Formula & Symmetry & Case & Theory & Remark & Result & measured \\
\hline
YAlO3 & Imma, orthorhombic & uniaxial strain ε = -0.75% along [001] & DFT (PBEsol) & - & energy relative to the unstrained cell 0.691 meV/atom; uniaxial stress, positive in tension -2.757 GPa & - \\
CoFe3B4 & Pm, monoclinic & - & MACE-MPA-0 (machine-learned potential) & - & lowest optical phonon at the zone centre (negative if imaginary) 176.5 cm⁻¹ & - \\
GeSi2O6 & C2, monoclinic & (010) plane strained biaxially by +1.5% & DFT (r2SCAN) & - & energy relative to the unstrained cell 1.299 meV/atom; mean in-plane stress, positive in tension 1.644 GPa & - \\
VPt3 & Pm-3m, cubic & (111) plane strained biaxially by -1.5% & DFT (PBEsol) & - & net moment 0.32 μB/atom & unstrained VPt3 (Cu3Au type, Pm-3m): saturation moment per atom 0.0253 μB (atomically ordered) \\
Ni3CuAl4 & R-3m, rhombohedral & - & DFT (PBEsol) & - & volume 12.0 Å³/atom & - \\
SrHgBi & P63/mmc, hexagonal & - & DFT (PBE) & - & volume 33.2 Å³/atom & - \\
YScGa4N6 & Cm, monoclinic & (001) plane strained biaxially by -2.4% & DFT (PBE) & - & hole mass (harmonic mean over directions) 1.380 m_e; energy relative to the unstrained cell 13.88 meV/atom; mean in-plane stress, positive in tension -6.920 GPa & - \\
ScCu2GaO4 & P-3m1, trigonal & - & DFT (PBEsol) & doubtful & hole mass (harmonic mean over directions) 1.250 m_e & - \\